Simulation summary

Calculations on interstitial O in amorphous In-Ga-Zn-O with an In:Ga:Zn atomic ratio of 1:2:1 (at a site where it rests at charge 0 as a peroxide ion, with O bonded to Ga at 1.89 Å, Zn at 2.09 Å, and O bonded to Zn at 2.03 Å, In at 2.16 Å, Fermi level at the conduction band minimum, against ½O2) with DD-PBE0 (remark: a learned potential made the glass; not checked against measurements, and a related check on crystals missed; one site in one model) yield an E^f (q = 0) of 0.83 eV and an E^f (q = -2) of -2.31 eV.